DFT results

With RPA, on RPBE's structures, we obtain for the CsCl-type CuSc(110) surface (sites: 1) a hydrogen adsorption energy in the random phase approximation of -0.79 eV, a nitrogen adsorption energy in the random phase approximation of -2.14 eV and an E_ads(H) − E_ads(N) (RPA) of 1.34 eV.
With RPA, on RPBE's structures, we obtain for the tetragonal Hg5PdPr(001) surface (P4/mmm) (sites: 1) (remark: relaxed again to a volume 8% larger than its try's) a hydrogen adsorption energy in the random phase approximation of 0.24 eV.
With RPA, on RPBE's structures, we obtain for the half-Heusler MgPdSb(110) surface a hydrogen adsorption energy in the random phase approximation of 0.01 eV.
With RPA, on RPBE's structures, we obtain for the orthorhombic GeSiTi(010) surface (Cmcm) (sites: 1) a hydrogen adsorption energy in the random phase approximation of 0.14 eV.
Calculations on the tetragonal Ge2Rh2Y(001) surface (I4/mmm) (sites: 1) with RPA, on RPBE's structures yield a hydrogen adsorption energy in the random phase approximation of -0.10 eV, an adsorption energy of CO in the random phase approximation of -0.70 eV and an atomic hydrogen adsorption energy minus CO adsorption energy within the random-phase approximation (RPA) of 0.59 eV.
With RPA, on RPBE's structures, we obtain for the orthorhombic GaRh3Zn2(010) surface (Cmmm) a hydrogen adsorption energy in the random phase approximation of -0.62 eV.
With RPA, on RPBE's structures, we obtain for the cubic AsKPt(100) surface (P213) a hydrogen adsorption energy in the random phase approximation of -0.21 eV, an adsorption energy of CO in the random phase approximation of -0.99 eV and an atomic hydrogen adsorption energy minus CO adsorption energy within the random-phase approximation (RPA) of 0.78 eV.
Calculations on the C38-type manganese aluminum germanide(001) surface (sites: 1) with RPA, on RPBE's structures yield a hydrogen adsorption energy in the random phase approximation of -0.17 eV.